We ran GGA-PBEsol on hexagonal MgAu6In in No. 187 and found that its ΔEf is -0.27 eV atom⁻¹.
When hexagonal Ti4C2GeAl in No. 187 is calculated with WC (remark: doubtful: it includes the strain energy of another functional's geometry), the ΔEf is -0.85 eV atom⁻¹.
When Sr3Sc4O9 in R-3m is calculated with GGA-PBEsol, the ΔEf is -3.31 eV atom⁻¹.
We ran GGA-PBEsol on hexagonal Hf2TiS3 in No. 190 and found that its ΔEf is -1.64 eV atom⁻¹.
When trigonal Rh2In3 in No. 164 is calculated with r2SCAN meta-GGA, the ΔEf is -0.46 eV atom⁻¹.
When monoclinic Mg2LaGdSc4Pt4 in No. 12 is calculated with GGA-PBEsol, the ΔEf is -0.86 eV atom⁻¹.
We ran GGA-PBEsol on tetragonal LuScAs2O8 in No. 119 and found that its ΔEf is -2.36 eV atom⁻¹.
When AcCuTeO6 in P312 is calculated with r2SCAN meta-GGA, the ΔEf is -1.82 eV atom⁻¹.